Calculations on an O atom (bonded to 3 In and 1 Ga; 4.00 Å from the defect) at interstitial H (charge -1; as H on metal; nearest metals Ga at 1.7 Å, Zn at 1.9 Å, Ga at 2.4 Å, Ga at 2.6 Å and Ga at 3.2 Å) in a-InGaZnO4 (cooling rate 3 K/ps) with LAK on r2SCAN geometries (remark: such values missed their lab check; a learned potential made the glass; usually not the lowest form at this charge) yield a NQCC C_Q for ¹⁷O of -2.52 MHz.